ordered Sn0.5Ge0.5Se0.5Te0.5 (space group Pmc21, No. 26) by r²SCAN+rVV10 -> harmonic mean of the directional hole effective masses 0.300 m_0
KBiTe2 (space group R-3m), -0.8% biaxial strain in the (0001) plane by WC (remark: doubtful) -> harmonic mean of the directional hole effective masses 1.168 m_0
SnSi2O6 (space group C2, No. 5), +0.8% biaxial strain in the (001) plane by DFT (PBEsol) (remark: doubtful) -> harmonic mean of the directional hole effective masses 2.992 m_0
Sr2HfTiO6 (space group I4/m) by r2SCAN meta-GGA (remark: doubtful) -> harmonic mean of the directional hole effective masses 1.809 m_0
AlNbO4 (space group Pbcn) by r²SCAN+D3(BJ)-ATM -> harmonic mean of the directional hole effective masses 1.483 m_0
ordered ZnSe0.8Te0.2 (space group I-4m2, No. 119) by AM05 -> harmonic mean of the directional hole effective masses 0.248 m_0
cadmium tin oxide (CdSnO2) (space group Cmc21, No. 36) by rVV10 (remark: doubtful: the gap is so narrow that the bands may be inverted) -> harmonic mean of the directional hole effective masses 0.655 m_0
hafnium tin telluride (HfSnTe4) (space group I-4, No. 82), -2.4% biaxial strain in the (001) plane by DFT (PBE) (remark: doubtful: the gap is so narrow that the bands may be inverted) -> harmonic mean of the directional hole effective masses 0.465 m_0